According to PET-OMat-S (machine-learned potential), tetragonal TiNiRu₅ [P4/mmm] has a compression modulus of 220 GPa.
At the r2SCAN level, Rb2RuBr6 [Fm-3m] (remark: doubtful: the run may have ended in a false, metastable or unconverged electronic or spin state; without LO-TO splitting) shows a highest phonon wavenumber at q = 0 (without LO–TO splitting) of 222 cm^-1.
At the HSE06 level, orthorhombic TiAlNb₂O₈ [C222] (remark: doubtful: the run may have ended in a false, metastable or unconverged electronic or spin state) shows an electronic DOS in a window of about ±0.4 eV centered on the Fermi energy of 0.239 states/eV per atom, a maximum phonon frequency at Γ (simulation cell) of 778.2 cm^-1 and a ΔE_mix vs. I4̄m2 TiNbO₄ and I4̄m2 AlNbO₄ of 5.141 meV per atom.
At the r2SCAN level, orthorhombic Pb₂ZnS₃ [Cmcm] shows an electron effective mass of 0.42 m0.